1. T-phase (P42/nmc) Hf₀.₅Zr₀.₅O₂ (001) film with 6 layers of metal ions and vacuum on both sides, alternating Hf/Zr planes, coverage of 1 O_ads (peroxo) per 26 Å² per side, indexed to a 3.6 × 3.6 × 5.2 Å cell: r2SCAN+rVV10 (remark: not checked against measurements) surface energy (mean of both faces, relative to the crystal and free O2 at 0 K) 1.66 J/m², energy relative to the bulk monoclinic (P21/c) phase and free O2 at 0 K 536.6 meV per cation, energy of the crystal that it was cut from relative to the bulk monoclinic (P21/c) phase 94.5 meV per cation, energy change from the bare film (per O added as a peroxide, taking up O2, negative if favorable) -0.072 eV, magnitude of the difference between its faces' vacuum levels 0.00 eV, change in ionisation energy from the bare film (from the bulk band edge, mean of both faces) -0.02 eV